crystal, case, functional, remark, ΔRA relative to the clean boundary [fΩ m²], RA [fΩ m²], mean reflection coefficient for electrons [%], Landauer conductance per unit area [×10¹⁵ S/m²]
Al at the (20-21)[1-210] symmetric tilt grain boundary in hcp Ru, "dopant on Ru site, 1.39 dopant atoms/nm²", LAK + Landauer transport, the same calculation in r2SCAN missed its lab check on pure metals' clean boundaries; may not be converged, 0.099, 0.565, 46.0, 0.8133
Mo at the Σ11 (113)[1-10] symmetric tilt grain boundary in fcc Cu, "substituting for Cu, 4.72 solute atoms per nm²", PBEsol + Landauer transport, the same calculation in r2SCAN missed its lab check on pure metals' clean boundaries; what a magnetic solute adds depends strongly on the functional; the functionals differ on the solute's moment; may not be converged; its magnetic state is unsure, 1.07, 1.14, 56.4, 0.4960
N-containing Σ = 17 (530)[001] symmetrical tilt boundary in BCC Mo, "solute in interstitial positions, 1.15 per nm² of boundary area", r²SCAN + Landauer transport, this method missed its lab check on pure metals' clean boundaries; may not be converged, 0.049, 0.910, 52.1, 0.5730
Co_Si substitution at the Σ11 (113)[1-10] STGB in CaF2-type CoSi2, GB solute coverage = 1.07 atoms nm⁻², r²SCAN + Landauer transport, this method missed its lab check on pure metals' clean boundaries; what a magnetic solute adds depends strongly on the functional; the functionals differ on the solute's moment; may not be converged, -0.29, 1.69, 57.6, 0.3401
Mg substituting for Al at the Σ3 (112)[1-10] symmetric tilt grain boundary in CsCl-type RuAl, GB solute coverage = 2.29 atoms nm⁻², LAK + Landauer transport, the same calculation in r2SCAN missed its lab check on pure metals' clean boundaries; may not be converged, 0.049, 0.746, 50.4, 0.6764
interstitial B at the Σ5 (310)[001] symmetric tilt grain boundary in L12 Al3Sc, 1.89 solute atoms per nm², PBEsol + Landauer transport, the same calculation in r2SCAN missed its lab check on pure metals' clean boundaries; may not be converged, 0.22, 1.98, 53.5, 0.2701
fcc Rh Σ5 (210)[001] symmetric tilt grain boundary with Sn segregant, "dopant on Rh site, 1.24 dopant atoms/nm²", r²SCAN + Landauer transport, this method missed its lab check on pure metals' clean boundaries; may not be converged, 0.065, 0.374, 46.8, 1.253
Si substituting for Al at the Σ3 (111)[1-10] symmetric tilt grain boundary in CsCl-type NiAl, GB solute coverage = 7.04 atoms nm⁻², r²SCAN + Landauer transport, this method missed its lab check on pure metals' clean boundaries; may not be converged, 0.213, 0.913, 49.6, 0.5438